formula, space group, case, experiment, theory, remark, result
AlN4Sc2Y, Cm, -, -, DFT (PBEsol), -, θD from the mean sound velocity 741.7 K
C2SiTa, P3m1, -, -, DFT (PBEsol), -, average DOS within approximately ±0.4 eV of the Fermi level 0.404 states/eV per atom; Voigt–Reuss–Hill shear modulus 100.4 GPa; VRH Young's modulus 259.5 GPa; elastic tensor component C11 377.4 GPa; elastic tensor component C12 125.3 GPa; elastic tensor component C13 118.7 GPa
(11-20) Al4GaSb5 surface, R3m, 8.7-Å-thick slab, -, DFT (PBEsol), -, ionization potential (IP) 4.82 eV
(010) Hg2STe2Zn surface, Imm2, 6.6-Å-thick slab, -, DFT (PBEsol), -, electron affinity (EA) 4.32 eV
SnGeSSe, Pmc21, "(110) surface, 14.6 Å film", -, HSE06@PBE, -, ionization potential (IP) 5.04 eV
GeSi7, Amm2, "neutral interstitial Si (Si_i), in the silicon-rich limit, using a cell of 32 atoms", -, MACE-MPA-0 (machine-learned potential), -, formation energy E_f 2.85 eV
(11-20) N4Nb3Ta surface, P-6m2, 4.4-Å-thick slab, -, DFT (PBE), doubtful: it includes the strain energy of another functional's geometry, surface energy per unit area 2.62 J/m2
α-PbO2-type titanium dioxide, -, "neutral interstitial H atom (H_i), in the oxygen-rich limit, using a cell of 24 atoms", -, DFT (PBE), -, formation energy E_f 0.59 eV
zinc-blende BP, F-43m, "(110) surface, 16.0 Å film", "bulk BP (zinc blende, F-43m): band gap = 2.0 eV", HSE06 hybrid DFT, -, calculated bandgap energy 1.16 eV
niobium nitride (NbN), Amm2, "ε_biaxial = -1.2%, strain plane (10-10)", -, WC, -, average DOS within approximately ±0.4 eV of the Fermi level 0.138 states/eV per atom
(111) fcc cobalt surface, -, 8.1-Å-thick slab, "bulk Co (A1, Fm-3m): band gap = 0 eV (metallic, no gap)", optB88-vdW, -, calculated bandgap energy 0.00 eV
Ge2S3Se, -, sheet, -, PBE+D3, doubtful, ionization potential (IP) 6.04 eV